Relaxed structures from a DFT study of Si on Ga's site at the As core of the perfect 60° dislocation in GaAs (F-43m)

They can include metastable forms and reference structures, such as a clean host or a free molecule. Learned potentials proposed many of the starting structures, and made any amorphous part.

The defect in the dipole's cell (As288Ga287Si, charge +1), relaxed in r2SCAN:
576
Lattice="18.9511 -19.7375 -0.8986 22.6495 19.7375 0.508 0 0 16.0337" pbc="T T T"
As 24.823 -0.432 -0.226
As 23.013 -3.707 0.014
Ga 18.323 -2.874 -0.009
Ga 25.32 -2.869 0.016
Ga 23.181 -6.17 0.143
As 16.077 -3.749 0.077
As 20.645 -16.856 0.21
Ga 23.022 -16.021 0.209
As 23.188 -13.555 0.238
As 25.607 -10.273 0.233
Ga 20.928 -9.45 0.224
As 20.873 -6.989 0.164
As 27.958 -6.92 0.208
Ga 16.267 -6.191 0.219
As 30.337 -3.436 0.19
Ga 16.124 -16.034 0.269
As 16.276 -13.579 0.328
Ga 25.552 -12.764 0.254
Ga 18.58 -12.739 0.267
As 18.623 -10.282 0.268
Ga 27.953 -9.439 0.273
Ga 30.301 -5.992 0.274
Ga 14.064 -9.473 0.378
As 14.005 -7.041 0.379
Ga 11.623 -2.997 0.417
As 11.142 -0.627 0.392
As 11.785 -10.291 0.51
Ga 32.879 -2.739 0.495
Ga 9.469 -6.376 0.622
As 7.16 -7.052 0.723
As 9.469 -3.992 0.746
As 40.431 -0.433 0.663
As 33.505 -0.318 0.737
Ga 35.916 0.444 0.694
As 36.463 2.868 0.838
Ga 5.184 -2.853 0.867
Ga 1.201 0.446 1.047
Ga 32.139 3.968 1.007
Ga 34.445 7.039 0.959
As 5.712 -0.435 1.072
Ga 8.129 0.342 1.074
As 8.822 2.749 1.142
As 29.903 3.109 1.143
As 32.132 6.358 1.059
Ga 27.562 7.074 1.24
Ga 29.813 10.276 1.163
Ga 11.357 3.459 1.276
As 11.316 6.006 1.256
Ga 13.653 6.927 1.332
As 13.659 9.447 1.278
As 27.522 9.495 1.256
Ga 25.336 13.591 1.337
Ga 25.446 3.743 1.413
As 18.408 6.156 1.411
As 25.314 6.188 1.353
Ga 20.715 6.985 1.405
As 20.673 9.446 1.377
Ga 16.004 10.273 1.351
Ga 22.977 10.283 1.35
As 23.032 12.74 1.378
As 16.066 12.761 1.355
Ga 18.427 13.558 1.397
As 25.516 16.044 1.413
As 16.257 2.843 1.471
As 23.211 2.861 1.506
Ga 18.561 3.693 1.496
As 18.626 16.022 1.458
Ga 21 16.867 1.465
As 14.452 -0.531 1.561
Ga 16.683 0.399 1.677
Ga 23.621 0.422 1.735
As 21.363 -0.438 1.754
As 28.274 -0.358 1.775
As 19.506 -3.712 2.02
Ga 21.787 -2.879 1.984
As 26.602 -3.657 2.065
Ga 14.932 -2.918 2.075
Ga 28.949 -2.772 2.123
Ga 30.27 0.902 2.067
Ga 19.536 -16.019 2.223
Ga 22.038 -12.731 2.243
As 22.092 -10.265 2.23
Ga 24.423 -9.452 2.227
As 17.415 -7.008 2.226
As 24.388 -6.976 2.163
Ga 19.695 -6.167 2.158
Ga 26.716 -6.137 2.188
As 17.201 -16.88 2.26
As 19.709 -13.561 2.264
Ga 15.179 -12.723 2.343
As 29.119 -10.317 2.297
Ga 17.481 -9.456 2.274
As 31.478 -6.886 2.309
As 15.195 -10.285 2.37
Ga 12.865 -6.263 2.409
As 12.751 -3.848 2.384
Ga 10.637 -9.526 2.536
Ga 33.856 -6.122 2.455
As 34.018 -3.637 2.506
As 10.613 -7.126 2.594
Ga 36.456 -2.862 2.569
As 36.974 -0.431 2.686
Ga 39.356 0.423 2.677
Ga 6.072 -6.208 2.752
Ga 8.457 -3.088 2.795
Ga 32.573 0.73 2.785
As 6.159 -3.776 2.851
Ga 35.464 3.788 2.861
As 35.54 6.211 2.942
As 2.275 -0.412 3.045
As 33.173 3.085 2.98
As 9.049 -0.723 3.096
Ga 4.649 0.441 3.076
As 5.204 2.867 3.108
Ga 7.649 3.625 3.141
Ga 30.995 7.112 3.087
As 30.963 9.514 3.144
Ga 28.761 3.902 3.165
As 7.759 6.115 3.165
As 28.717 6.31 3.226
Ga 10.138 6.893 3.239
As 12.669 2.714 3.317
As 24.114 9.457 3.347
Ga 12.489 10.321 3.261
Ga 26.394 10.305 3.277
As 26.426 12.741 3.325
Ga 13.146 0.249 3.438
As 26.597 2.913 3.424
Ga 14.992 3.644 3.43
As 14.881 6.127 3.359
As 21.884 6.161 3.414
Ga 17.21 6.97 3.401
Ga 24.162 7.007 3.362
As 17.182 9.446 3.364
Ga 19.512 10.266 3.381
As 19.576 12.731 3.398
Ga 21.905 13.567 3.393
Ga 24.441 16.892 3.435
As 19.767 2.861 3.525
Ga 22.042 3.706 3.495
As 22.105 16.025 3.457
As 17.899 -0.44 3.727
Ga 20.161 0.416 3.718
Ga 27.043 0.497 3.726
As 24.822 -0.433 3.782
As 23.006 -3.707 4.021
Ga 18.333 -2.874 4.009
Ga 25.316 -2.87 4.024
As 16.095 -3.748 4.097
As 20.645 -16.857 4.218
Ga 23.023 -16.023 4.215
As 23.189 -13.557 4.246
As 25.607 -10.275 4.242
Ga 20.925 -9.449 4.231
As 20.869 -6.988 4.171
As 27.958 -6.921 4.217
Ga 16.265 -6.189 4.231
Ga 23.178 -6.17 4.15
As 30.337 -3.436 4.199
Ga 16.123 -16.031 4.276
As 16.274 -13.574 4.333
Ga 25.552 -12.765 4.263
Ga 18.578 -12.736 4.274
As 18.62 -10.28 4.274
Ga 27.954 -9.441 4.283
Ga 30.301 -5.993 4.283
Ga 14.066 -9.477 4.393
As 14.008 -7.051 4.396
Ga 11.642 -3.012 4.422
As 11.137 -0.639 4.395
As 11.785 -10.291 4.516
Ga 32.879 -2.739 4.503
Ga 9.47 -6.375 4.624
As 7.16 -7.053 4.73
As 9.475 -3.992 4.746
As 40.432 -0.434 4.672
As 33.505 -0.317 4.745
Ga 35.916 0.445 4.701
As 36.463 2.869 4.845
Ga 5.168 -2.854 4.881
Ga 32.138 3.967 5.016
Ga 34.444 7.04 4.967
As 5.711 -0.439 5.082
Ga 8.13 0.339 5.075
Ga 1.202 0.444 5.056
As 8.821 2.747 5.149
As 32.131 6.356 5.067
As 29.903 3.108 5.152
Ga 27.561 7.072 5.248
Ga 29.811 10.276 5.17
Ga 11.355 3.458 5.28
As 11.315 6.005 5.264
Ga 13.652 6.926 5.34
As 13.659 9.446 5.287
As 27.521 9.493 5.264
Ga 25.331 13.589 5.347
Ga 25.445 3.742 5.422
As 18.407 6.154 5.419
As 25.313 6.187 5.362
Ga 20.713 6.984 5.413
As 20.671 9.445 5.386
Ga 16.004 10.273 5.359
Ga 22.975 10.282 5.359
As 23.029 12.738 5.388
As 16.067 12.761 5.364
Ga 18.428 13.558 5.406
As 25.505 16.041 5.426
As 16.254 2.839 5.477
As 23.21 2.86 5.515
Ga 18.558 3.69 5.504
As 18.628 16.022 5.466
Ga 21.003 16.866 5.473
As 14.446 -0.538 5.561
Ga 16.676 0.394 5.682
Ga 23.62 0.422 5.744
As 21.362 -0.439 5.763
As 28.274 -0.359 5.783
As 19.509 -3.713 6.038
Ga 21.789 -2.88 5.998
As 26.602 -3.657 6.072
Ga 14.93 -2.921 6.085
Ga 28.949 -2.772 6.13
Ga 30.27 0.902 6.075
Ga 19.536 -16.019 6.23
Ga 22.038 -12.731 6.249
As 22.091 -10.265 6.237
Ga 24.422 -9.452 6.234
As 17.417 -7.009 6.236
As 24.387 -6.976 6.17
Ga 19.697 -6.168 6.169
Ga 26.715 -6.137 6.196
As 17.201 -16.88 6.266
As 19.708 -13.561 6.27
As 29.119 -10.321 6.306
Ga 17.482 -9.456 6.285
As 31.477 -6.888 6.318
Ga 15.18 -12.726 6.354
As 15.196 -10.289 6.383
Ga 12.864 -6.263 6.419
As 12.748 -3.848 6.417
Ga 10.637 -9.529 6.542
Ga 33.856 -6.123 6.463
As 34.018 -3.638 6.514
As 10.613 -7.13 6.598
Ga 36.456 -2.862 6.577
As 36.973 -0.431 6.694
Ga 39.355 0.423 6.684
Ga 6.071 -6.209 6.757
Ga 8.457 -3.095 6.784
Ga 32.573 0.729 6.794
As 6.159 -3.777 6.859
Ga 35.464 3.787 6.869
As 35.54 6.21 6.949
As 33.173 3.085 6.988
As 9.053 -0.73 7.098
As 2.275 -0.413 7.056
Ga 4.651 0.44 7.084
As 5.202 2.865 7.117
Ga 7.648 3.619 7.148
Ga 30.995 7.11 7.095
Ga 28.761 3.901 7.174
As 7.759 6.11 7.174
As 28.717 6.309 7.234
Ga 10.138 6.887 7.248
As 30.963 9.513 7.151
As 12.667 2.711 7.324
Ga 12.488 10.318 7.27
Ga 26.393 10.304 7.285
As 26.425 12.74 7.334
Ga 13.138 0.246 7.432
As 26.597 2.912 7.432
Ga 14.99 3.64 7.437
As 14.879 6.124 7.368
As 21.882 6.16 7.423
Ga 17.208 6.968 7.409
Ga 24.161 7.006 7.37
As 17.181 9.444 7.372
As 24.112 9.455 7.356
Ga 19.511 10.264 7.39
As 19.575 12.73 7.407
Ga 21.903 13.566 7.403
Ga 24.438 16.892 7.449
As 19.765 2.858 7.534
Ga 22.04 3.704 7.504
As 22.103 16.024 7.469
As 17.896 -0.444 7.733
Ga 20.159 0.413 7.726
Ga 27.044 0.497 7.735
As 24.823 -0.433 7.79
As 23.014 -3.708 8.029
Ga 18.325 -2.877 8.023
Ga 25.321 -2.87 8.032
As 16.08 -3.752 8.117
As 20.644 -16.856 8.226
Ga 23.021 -16.021 8.223
As 25.606 -10.274 8.249
Ga 20.927 -9.451 8.239
As 20.873 -6.99 8.179
As 27.958 -6.921 8.225
Ga 16.269 -6.192 8.243
Ga 23.181 -6.171 8.159
As 30.337 -3.436 8.206
Ga 16.123 -16.035 8.284
As 16.276 -13.58 8.341
As 23.187 -13.555 8.253
Ga 25.551 -12.764 8.27
Ga 18.579 -12.739 8.282
As 18.623 -10.283 8.282
Ga 27.953 -9.441 8.29
Ga 30.301 -5.993 8.291
Ga 14.066 -9.481 8.404
As 14.009 -7.052 8.406
Ga 11.623 -3.001 8.433
As 11.133 -0.629 8.408
As 11.785 -10.296 8.522
Ga 32.879 -2.74 8.511
Ga 9.469 -6.384 8.623
As 7.159 -7.056 8.736
As 9.468 -3.999 8.743
As 40.429 -0.434 8.68
Ga 35.916 0.444 8.71
As 33.505 -0.318 8.754
Ga 5.178 -2.856 8.892
As 36.462 2.867 8.854
Ga 32.138 3.966 9.024
Ga 34.445 7.035 8.975
As 5.713 -0.44 9.094
Ga 8.136 0.326 9.078
Ga 1.198 0.446 9.064
As 32.131 6.355 9.076
As 8.816 2.737 9.161
As 29.903 3.108 9.16
Ga 29.812 10.273 9.176
Ga 11.349 3.438 9.29
As 11.314 5.992 9.275
Ga 13.65 6.919 9.348
Ga 27.562 7.072 9.256
As 13.657 9.441 9.296
As 27.521 9.493 9.272
Ga 25.446 3.742 9.43
As 18.405 6.151 9.428
As 25.313 6.187 9.37
Ga 20.712 6.982 9.422
As 20.67 9.443 9.394
Ga 16.002 10.27 9.368
Ga 22.974 10.281 9.368
As 23.03 12.738 9.397
As 16.065 12.758 9.372
Ga 18.426 13.556 9.414
Ga 25.333 13.589 9.355
As 25.511 16.041 9.438
As 16.25 2.832 9.486
As 23.211 2.86 9.523
Ga 18.556 3.686 9.513
As 18.625 16.021 9.475
Ga 20.999 16.866 9.482
As 14.439 -0.541 9.571
Ga 16.677 0.387 9.69
As 21.364 -0.44 9.769
As 28.274 -0.359 9.791
Ga 23.621 0.422 9.751
As 19.52 -3.716 10.041
Ga 21.797 -2.88 10.004
As 26.604 -3.657 10.081
Ga 14.933 -2.909 10.115
Ga 28.95 -2.772 10.139
Ga 30.27 0.901 10.084
Ga 19.535 -16.019 10.239
As 22.092 -10.266 10.246
Ga 24.423 -9.452 10.243
As 17.424 -7.015 10.242
As 24.389 -6.976 10.179
Ga 19.703 -6.17 10.177
Ga 26.717 -6.137 10.204
As 17.201 -16.881 10.275
As 19.709 -13.561 10.279
Ga 22.038 -12.731 10.258
As 29.118 -10.321 10.313
Ga 17.486 -9.462 10.292
As 31.477 -6.888 10.326
Ga 15.182 -12.734 10.361
As 15.201 -10.298 10.388
Ga 12.867 -6.306 10.44
As 12.725 -3.872 10.446
Ga 10.638 -9.546 10.549
Ga 33.855 -6.123 10.472
As 34.017 -3.638 10.522
As 10.611 -7.145 10.597
Ga 36.454 -2.863 10.586
As 36.973 -0.432 10.703
Ga 39.354 0.423 10.694
Ga 6.074 -6.215 10.763
Ga 8.461 -3.099 10.776
Ga 32.573 0.728 10.802
As 6.166 -3.783 10.875
Ga 35.464 3.785 10.878
As 33.173 3.084 10.997
As 35.541 6.208 10.958
As 9.051 -0.746 11.121
As 2.272 -0.411 11.062
Ga 4.645 0.446 11.089
As 5.2 2.87 11.124
Ga 30.995 7.108 11.104
Ga 7.645 3.623 11.156
Ga 28.761 3.901 11.182
As 7.757 6.112 11.181
As 28.717 6.309 11.243
As 30.962 9.511 11.159
As 12.652 2.677 11.347
Ga 10.137 6.888 11.253
Ga 12.488 10.318 11.278
Ga 26.395 10.304 11.293
As 26.427 12.741 11.343
As 26.598 2.913 11.44
Ga 14.984 3.621 11.45
As 14.873 6.109 11.376
As 21.884 6.161 11.431
Ga 17.204 6.96 11.418
Ga 24.163 7.007 11.378
As 17.178 9.439 11.381
As 24.114 9.457 11.365
Ga 19.509 10.262 11.398
As 19.573 12.728 11.416
Ga 21.902 13.565 11.411
Ga 13.181 0.223 11.483
As 19.768 2.859 11.542
Ga 22.043 3.705 11.512
As 22.101 16.024 11.476
Ga 24.436 16.893 11.455
As 17.902 -0.443 11.74
Ga 20.165 0.415 11.733
Ga 27.045 0.497 11.743
As 24.824 -0.433 11.799
As 23.014 -3.707 12.039
Ga 18.347 -2.874 12.022
Ga 25.322 -2.87 12.041
As 16.11 -3.758 12.109
As 20.644 -16.856 12.235
Ga 23.021 -16.02 12.233
Ga 20.929 -9.451 12.248
As 20.875 -6.99 12.189
As 27.958 -6.921 12.233
Ga 16.278 -6.201 12.247
Ga 23.183 -6.17 12.168
As 30.337 -3.436 12.215
Ga 16.124 -16.036 12.293
As 23.188 -13.555 12.262
Ga 25.551 -12.764 12.279
Ga 18.58 -12.74 12.291
As 18.624 -10.284 12.292
As 25.606 -10.274 12.258
Ga 27.953 -9.44 12.298
Ga 30.301 -5.993 12.299
As 16.276 -13.58 12.352
Ga 14.072 -9.5 12.41
As 14.024 -7.074 12.415
Si 11.629 -3.095 12.419
As 11.173 -0.779 12.398
As 11.786 -10.296 12.534
Ga 32.879 -2.74 12.52
Ga 9.496 -6.402 12.633
As 7.173 -7.038 12.745
As 9.5 -3.992 12.746
As 40.429 -0.434 12.689
Ga 35.916 0.444 12.719
As 33.504 -0.318 12.763
Ga 5.173 -2.848 12.898
As 36.463 2.867 12.863
Ga 32.139 3.966 13.033
Ga 34.445 7.034 12.985
As 5.71 -0.43 13.095
Ga 8.125 0.337 13.096
Ga 1.198 0.447 13.073
As 32.131 6.355 13.084
As 8.817 2.744 13.166
As 29.903 3.108 13.169
Ga 29.822 10.283 13.187
Ga 11.354 3.456 13.308
As 11.313 6.002 13.281
Ga 27.566 7.078 13.265
As 13.658 9.443 13.303
As 27.529 9.501 13.281
Ga 25.448 3.745 13.438
As 18.407 6.154 13.436
As 25.317 6.191 13.379
Ga 13.653 6.921 13.357
Ga 20.714 6.984 13.43
As 20.671 9.445 13.402
Ga 16.003 10.27 13.376
Ga 22.976 10.283 13.376
As 23.031 12.74 13.405
As 16.065 12.759 13.38
Ga 18.426 13.557 13.422
Ga 25.334 13.591 13.364
As 25.51 16.045 13.443
As 16.257 2.838 13.497
As 23.213 2.862 13.531
Ga 18.561 3.691 13.521
As 18.625 16.021 13.483
Ga 20.999 16.866 13.49
As 14.458 -0.528 13.596
Ga 16.695 0.398 13.7
As 21.365 -0.438 13.778
As 28.274 -0.359 13.8
Ga 23.623 0.423 13.76
Ga 21.796 -2.878 14.013
As 19.517 -3.714 14.051
As 26.604 -3.657 14.09
Ga 14.942 -2.912 14.075
Ga 28.95 -2.771 14.148
Ga 30.27 0.902 14.093
Ga 19.536 -16.019 14.248
As 24.389 -6.976 14.188
Ga 19.703 -6.169 14.185
Ga 26.717 -6.137 14.213
As 17.201 -16.88 14.285
As 19.709 -13.561 14.289
Ga 22.038 -12.731 14.268
As 22.093 -10.266 14.255
As 29.118 -10.318 14.322
Ga 17.486 -9.461 14.301
Ga 24.423 -9.452 14.252
As 17.424 -7.013 14.254
As 31.477 -6.887 14.334
Ga 15.182 -12.733 14.372
As 15.202 -10.297 14.402
Ga 12.86 -6.284 14.413
As 12.731 -3.836 14.371
Ga 33.856 -6.123 14.48
As 34.017 -3.638 14.531
Ga 10.639 -9.537 14.561
As 10.611 -7.133 14.624
Ga 36.454 -2.862 14.594
As 36.973 -0.432 14.711
Ga 39.355 0.423 14.702
Ga 6.08 -6.206 14.777
Ga 8.479 -3.065 14.83
Ga 32.573 0.729 14.811
As 6.182 -3.772 14.863
Ga 35.464 3.786 14.887
As 33.173 3.084 15.006
As 35.541 6.209 14.968
As 9.059 -0.705 15.122
As 2.275 -0.41 15.069
Ga 4.65 0.446 15.103
As 5.202 2.87 15.133
Ga 30.996 7.111 15.112
Ga 7.648 3.623 15.168
Ga 28.762 3.903 15.191
As 7.758 6.113 15.189
As 30.964 9.515 15.17
As 12.673 2.714 15.347
As 28.718 6.311 15.252
Ga 10.137 6.891 15.265
Ga 12.488 10.319 15.286
Ga 26.397 10.308 15.302
As 26.432 12.745 15.349
As 26.598 2.914 15.449
As 14.881 6.127 15.385
As 21.885 6.162 15.439
Ga 17.21 6.97 15.427
Ga 24.164 7.009 15.387
As 17.182 9.446 15.389
As 24.116 9.459 15.372
Ga 19.512 10.266 15.407
As 19.575 12.731 15.424
Ga 21.904 13.567 15.419
Ga 13.161 0.252 15.483
Ga 14.995 3.644 15.458
Ga 22.043 3.707 15.52
As 22.103 16.025 15.484
Ga 24.437 16.894 15.463
As 19.768 2.861 15.551
Ga 20.164 0.415 15.742
As 17.901 -0.439 15.753
Ga 27.044 0.497 15.752
